Simulation summary

## theta-Al2O3, Al-site Ga complexed with O-site N, charge 0, spin 1/2, on the Al site with 4 O at a mean 1.77 Å and the O site with 3 Al at a mean 1.79 Å, about C1 symmetry, nucleus: Al with 5 O at 1.88 to 2.02 Å and 1 N at 1.90 Å, 1.9 Å from the atom with the most spin
PBEsol on HSE06 geometries results
²⁷Al C_Q: -7.79 MHz
atomic spin population (Voronoi partitioning): -0.001 electrons

## wurtzite AlN (P63mc), Si on Al's site next to Zr on Al's site, charge +1, spin 1/2, about C1 symmetry, nucleus: Al with 4 N at 1.86 to 1.89 Å, 3.14 Å from the atom with the most spin
PBEsol on HSE06 geometries results
²⁷Al C_Q: -2.08 MHz
atomic spin population (Voronoi partitioning): 0.014 electrons